Computed values

According to r2SCAN, CdZnGeSe₄ [I4̄] (+2.4% axial strain along [100] at fixed cross-section) (remark: doubtful) has a low-frequency dielectric constant of 10.4.
At the HSEsol level, Cs2KMoBrF5 [I4mm] shows a magnetic moment per atom of 0.30 μB/atom.
According to vdW-DF3-opt2, alpha-CO has a calculated smallest valence-to-conduction band gap at the same k-point of 5.756 eV.
According to PBEsol, Ta4AgPd5 [Cmmm] has a N(E) within ~0.2 eV of EF of 0.616 states/eV per atom, a GH of 77.75 GPa, a Hill-averaged Young's modulus of 207.2 GPa, a ν (Hill average) of 0.333, an isotropic aggregate VP of 4.646 km/s and an aggregate shear-wave velocity VS of 2.327 km/s.
At the rigid-ion Morse (force field) level, MgAl2O4 [Cmcm] (+1% uniaxial strain along [001], other dimensions held) shows an energy difference ΔE with respect to the unstrained lattice of 0.974 meV atom⁻¹ and an axial stress under uniaxial loading (tensile positive) of 3.633 GPa.
According to r2SCAN, Nb₂Ga [I4/mmm] has a heat of formation of -0.24 eV per atom.
According to LDA, zinc-blende SiGe [F-43m] (+1% biaxial strain in the (111) plane) has a V/N of 21.6 Å³/atom.
At the PET-OMat-S (machine-learned potential) level, HfMoSi₂C₄ [P3m1] shows a bulk elastic modulus of 184 GPa.
At the SevenNet-l3i5 (machine-learned potential) level, MgAg₂SnSe₄ [P4̄2m] (remark: without LO-TO splitting) shows a top zone-centre optical mode of 260 cm-1.
At the MACE-MPA-0 (machine-learned potential) level, BaTl2As2 [R-3m] (remark: without LO-TO splitting) shows a top zone-centre optical mode of 129 cm-1.
According to HSE06, Ta₃TiCN₃ [Pm] (remark: doubtful: it includes the strain energy of another functional's geometry) has a heat of formation of -1.05 eV per atom.
At the PET-OMat-S (machine-learned potential) level, Ga₄AlN₂As₃ [R3m] shows a frequency of the lowest Γ-point optical mode (negative values denote imaginary frequencies) of 43.29 cm-1.